DFT results

optB88-vdW//rev-vdW-DF2 predicts that the reaction RuOF4* + AlH2* → RuOF3* + AlH2F* on Ru(0001) (remark: the same calculation in rev-vdW-DF2 missed its lab check; a lower minimum lies just before the saddle; further bonds break past the saddle; the top lies below the separated reactants or products) has an activation energy relative to the separately adsorbed reactants of -0.63 eV.